Calculated properties

[transition-state theory on optB88-vdW//r2SCAN+rVV10] clean tungsten (110) surface, reaction Ru(EtCp)(dmpd) → C14H19Ru* + H* (by C-H scission; Ru(EtCp)(dmpd) = (2,4-dimethylpentadienyl)(ethylcyclopentadienyl)ruthenium), lateral cell area 1.13 nm², under 10 Pa of gas (remark: r2SCAN+rVV10 missed its lab check on sticking probabilities; crowded by its periodic images; from a constrained structure, not a true saddle; other bonds change too; the adsorbed molecule has a nearly broken bond; with estimated vibrations): log10 of the net rate per site in s⁻¹, ignoring competing reactions (150 °C) = -9.7, log10 of the net rate per site in s⁻¹, ignoring competing reactions (250 °C) = -5.1, log10 of the net rate per site in s⁻¹, ignoring competing reactions (350 °C) = -1.9, log10 of the net rate per site in s⁻¹, ignoring competing reactions (450 °C) = 0.4
[transition-state theory on optB88-vdW//r2SCAN+rVV10] amorphous SiO2 film surface with an areal OH density of 4.1/nm², reaction O-H* + MoF6 → O-MoF5* + HF at a full inhibitor layer of ethanol (bound by EtOH + OH* → C2H5O* + H2O; 3.4 per nm²), less one molecule per cell,, lateral cell area 1.45 nm², under 10 Pa of gas (remark: not checked against measurements; one patch of a glass that a learned potential made; the slab has a lower form; with estimated vibrations): log10 of the net rate per site in s⁻¹, ignoring competing reactions (250 °C) = -3.8, log10 of the net rate per site in s⁻¹, ignoring competing reactions (400 °C) = -3.2, log10 of the net rate per site in s⁻¹, ignoring competing reactions (550 °C) = -2.7